DFT results

crystal; space group; method; result
monoclinic Sr2Sb2O2S3; C2/m, monoclinic; r2SCAN meta-GGA; "distance from sulfur to the closest atom in its first coordination shell 2.705 Å; distance from S to its farthest first-shell neighbor 3.354 Å"
orthorhombic Ga4BSb5; Imm2, orthorhombic; HSE06 hybrid DFT; E_form -0.1 eV atom⁻¹
trigonal Al2Ba2Se5; P-3m1, trigonal; r2SCAN+D3(BJ); E_form -1.5 eV atom⁻¹
MgCdHg2S4; I-42m; PET-OMAD-S (machine-learned potential); "lowest zone-centre optic mode frequency (negative when imaginary) 27.66 1/cm; directionally averaged lattice thermal conductivity κ_L at 300 K 1.316 W m⁻¹ K⁻¹; 300 K lattice thermal conductivity (LTC) transverse to the c axis 1.435 W m⁻¹ K⁻¹; κ_L,c(300 K) 1.077 W m⁻¹ K⁻¹; mean κ_lat of the monoisotopic crystal at T = 300 K 1.327 W m⁻¹ K⁻¹"